Computed values

GGA-PBEsol gives the (010) facet of intermetallic Rh<sub>2</sub>CoCu<sub>2</sub>Al<sub>5</sub> [#38] (4.2 Å thick layer) a DOS near E<sub>F</sub> (about ±0.2 eV) of 0.603 states/eV per atom and a maximum site-projected spin moment of 0.000 μB.
GGA-PBEsol predicts that a slab model of the (10-10) surface of La<sub>6</sub>In<sub>2</sub>Sb (lanthanum indium antimonide) (roughly 8 angstroms thick, using the ordered phase's crystallographic axes, outermost indium atoms replaced by gallium) (remark: doubtful) has a DOS near E<sub>F</sub> (about ±0.2 eV) of 1.503 states/eV per atom.